Simulation summary

B2 CoSi, uniaxial [001] strain of +1.6%; r²SCAN+SOC; net magnetic moment μ: 0.5 μB/atom
Cu2MnSiSe4 in I-42m; r2SCAN; net magnetic moment μ: 0.6 μB/atom
CoGaB2O6 in R-3, AFM, alternating (0001) planes; PBEsol; net magnetic moment μ: 0.0 μB/atom
Mn2FeNi3 in P4/mmm; PBEsol+SOC; net magnetic moment μ: 1.1 μB/atom
VS3 in P-1, +4.5% shear strain between [100] and [010]; HSE06+D3(BJ); net magnetic moment μ: 0.0 μB/atom
Fe2CoMn3 in P2/m; r2SCAN (remark: doubtful); net magnetic moment μ: 0.0 μB/atom
NbCo3 in I4/mmm; WC; net magnetic moment μ: 0.5 μB/atom; vs experiment: NbCo3 (C15, Fd-3m): saturation moment per atom = 0.128 μB
CrSe in I-4m2; r2SCAN; net magnetic moment μ: 0.0 μB/atom